DFT results

HSE predicts that substitutional Pd on the Pt site in Ir<sub>2</sub>Pt (P-3m1) (sublattice concentration 1/9) has a density of states within about 0.4 eV of the Fermi level of 0.835 states/eV per atom. rVV10 predicts that Co<sub>3</sub>MoRu<sub>6</sub> (P3m1) has a density of states within about 0.4 eV of the Fermi level of 1.052 states/eV per atom, a spin polarisation near the Fermi level of -7.68 % and a largest spin moment on one atom of 1.347 μB. GGA-PBEsol predicts that As<sub>2</sub>CaEuGe (Cm) has a density of states within about 0.4 eV of the Fermi level of 1.317 states/eV per atom, a spin polarisation near the Fermi level of 91.00 %, a largest spin moment on one atom of 6.555 μB and an energy of mixing from Ca2GeAs2 and Eu2GeAs2 in the Cmc21 structure of 5.347 meV/atom. r²SCAN+SOC predicts that P substituting for S (site 3 of 3) in Ti2Pt2S3Se5 (Pm) (1 in 6) has a density of states within about 0.4 eV of the Fermi level of 0.304 states/eV per atom.